| Crystal | Space group | Case | Functional | Remark | Result |
|---|---|---|---|---|---|
| tetragonal ZrO2:Ti (P42/nmc, Ti at 12.5% of cations) | - | clamped to the polar phase's (111) plane at -2% biaxial strain, in its own lowest orientation, one quasi-random Zr28Ti4O64 cell | r2SCAN+rVV10 | the tetragonal cell is distorted, and is tetragonal only on average | mass density 5.889 g/cm3; effective polar phonon frequency 227 1/cm |
| solid C12H27B (SMILES CC(C)(C)B(C(C)(C)C)C(C)(C)C) | - | molecular crystal, space group P63 | rev-vdW-DF2 | - | ρ 0.946 g/cm3; lattice constant a 8.399 Å; lattice constant c 10.466 Å; Γ-point frequency of the lowest optical branch 35 1/cm |
| P42/nmc-phase Hf0.5Zr0.5O2 with 12.5% P cation substitution compensated by vacancies on 3.12% of the cation sites | - | stress-free, one quasi-random Zr14Hf13P4O64 cell | r2SCAN+rVV10 | the tetragonal cell is distorted, and is tetragonal only on average | mass density 7.382 g/cm3; effective polar phonon frequency 275 1/cm |
| monoclinic P21/c Hf0.5Zr0.5O2 with 3.12% cation-site Mg doping and 1.56% of O sites vacant for charge compensation | - | clamped to the polar phase's (001) plane at -1% biaxial strain, in its own lowest orientation, one quasi-random Zr16Hf15MgO63 cell | r2SCAN+rVV10 | - | mass density 7.895 g/cm3; effective polar phonon frequency 358 1/cm |
| polar orthorhombic (Pca21) Hf0.5Zr0.5O2 with Lu on 12.5% of the cation sites and Nb on 12.5% of the cation sites | - | stress-free, one quasi-random Hf12Zr12Lu4Nb4O64 cell | r2SCAN+rVV10 | - | mass density 8.241 g/cm3; effective polar phonon frequency 300 1/cm |
| polar o-ZrO2 with 6.25% of the cations replaced by Ce | - | (111) film at +3% biaxial strain, one quasi-random Zr30Ce2O64 cell | r2SCAN+rVV10 | - | mass density 5.898 g/cm3; effective polar phonon frequency 252 1/cm |
| amorphous WSi2 (a-WSi2) | - | without spin | PBEsol on rescaled r2SCAN cells | not checked against measurements; a learned potential made the glass | mass density 9.08 g/cm3 |
| wurtzite GaN doped with 20.8% B on the cation sites | - | stress-free, one quasi-random Ga38B10N48 cell | r2SCAN+rVV10 | - | mass density 5.896 g/cm3; effective polar phonon wavenumber perpendicular to c 600 1/cm; effective frequency of polar phonons polarised along c 525 1/cm |
| monoclinic P21/c Hf0.75Zr0.25O2 with 12.5% cation-site Al doping and 3.12% of O sites vacant for charge compensation | - | stress-free, one quasi-random Hf21Zr7Al4O62 cell | r2SCAN+rVV10 | - | mass density 8.382 g/cm3; effective polar phonon frequency 338 1/cm |
| Al1 Mo3 | Pm-3n | random vacancies on the Mo sublattice, 3.1 per 100 lattice sites, or 4% of the Mo sites | PBEsol | - | ρ 8.58 g/cm3; volume change relative to the perfect crystal with the same number of lattice sites (uncertainty at least 0.5 percentage points) -0.9 % |
| solid Nb4Cl16F4 | - | molecular crystal, space group P-1, 1 formula unit per primitive cell | rev-vdW-DF2 | - | ρ 2.702 g/cm3; Γ-point frequency of the lowest optical branch 33 1/cm |
| La–Al co-doped polar o-phase HfO2 (Pca2_1) with La on 6.25% and Al on 6.25% of cation sites, compensated by vacancies on 3.12% of O sites | - | stress-free, one quasi-random Hf28La2Al2O62 cell | r2SCAN+rVV10 | the polar phase is strongly distorted | mass density 9.762 g/cm3; effective polar phonon frequency 275 1/cm |
| Ti (titanium) | P63/mmc | randomly distributed H interstitials, 12.0 per 100 lattice sites | PBEsol | - | ρ 4.71 g/cm3; volume change relative to the perfect crystal with the same number of lattice sites (uncertainty at least 0.5 percentage points) 1.1 % |
| Ni2Si (dinickel silicide) | Pnma | anti-site disordering, long-range order parameter 0.51, where 1 is ordered and 0 random | PBEsol | the lattice partly rebuilt itself on relaxing; a cell changed shape, which a film might not allow | ρ 7.51 g/cm3; volume change relative to the perfect crystal with the same number of lattice sites (uncertainty at least 0.5 percentage points) 1.3 % |
| solid Mo(C5Me5)(CH2SiMe3)O2 (CH2SiMe3 has SMILES C[Si](C)(C)[CH2-]) | - | molecular crystal, space group Pnma, 4 formula units per primitive cell, hypothetical packing copied from the W analogue | rev-vdW-DF2 | - | ρ 1.459 g/cm3; min(a, b, c) 9.294 angstrom; second-shortest cell length 11.935 angstrom; longest lattice parameter 14.378 angstrom |
| Hf-substituted wurtzite ZnO (cation-site fraction 2.08%) with compensating cation vacancies (cation-site fraction 2.08%) | - | stress-free, one quasi-random Zn46HfO48 cell | r2SCAN+rVV10 | - | mass density 5.814 g/cm3; effective polar phonon wavenumber perpendicular to c 395 1/cm; effective frequency of polar phonons polarised along c 352 1/cm |
| V3Si (trivanadium silicide) | Pm-3n | Si randomly substituted for V, 6.2 per 100 lattice sites, or 8% of the V sites | PBEsol | - | ρ 5.79 g/cm3; volume change relative to the perfect crystal with the same number of lattice sites (uncertainty at least 0.5 percentage points) 0.1 % |
| polar o-HfO2 with 6.25% of the cations replaced by Ti | - | (001) film at -2% biaxial strain, one quasi-random Hf30Ti2O64 cell | r2SCAN+rVV10 | - | mass density 10.523 g/cm3; effective polar phonon frequency 324 1/cm |
| tetragonal ZrO2 in P42/nmc with Si on 6.25% of cation sites, dopants filling adjacent cation planes in sequence, normal to b of the polar phase | - | stress-free, Zr30Si2O64 cell | r2SCAN+rVV10 | - | mass density 5.981 g/cm3; effective polar phonon frequency 249 1/cm |
| Al1 Ir1 | Pm-3m | randomly distributed N interstitials, 2.8 per 100 lattice sites, begun on the site that a DFT search chose | PBEsol | the interstitials may not be on their most stable site; many interstitials left their starting site | ρ 13.4 g/cm3; volume change relative to the perfect crystal with the same number of lattice sites (uncertainty at least 0.5 percentage points) 2.2 % |
| gadolinium and fluorine co-doped monoclinic HfO2 (P21/c) with cation-site and anion-site dopant fractions of 6.25% and 3.12% respectively | - | stress-free, one quasi-random Hf30Gd2O62F2 cell | r2SCAN+rVV10 | - | mass density 9.990 g/cm3; effective polar phonon frequency 339 1/cm |
| TaC | Fm-3m | randomly placed C vacancies, 5.8 per 100 lattice sites, or 12% of the C sites | PBEsol | - | ρ 14.7 g/cm3; volume change relative to the perfect crystal with the same number of lattice sites (uncertainty at least 0.5 percentage points) -1.1 % |
| solid Al2Cu2(OtBu)8 | - | molecular crystal, space group P-1, 1 formula unit per primitive cell | rev-vdW-DF2 | the crystal's bond lengths may be wrong, to judge by measurements | ρ 1.272 g/cm3 |
| monoclinic P21/c Hf0.5Zr0.5O2 with 6.25% cation-site Ca doping and 3.12% of O sites vacant for charge compensation | - | clamped to the polar phase's (111) plane at +2% biaxial strain, in its own lowest orientation, one quasi-random Hf15Zr15Ca2O62 cell | r2SCAN+rVV10 | - | mass density 7.835 g/cm3; effective polar phonon frequency 336 1/cm |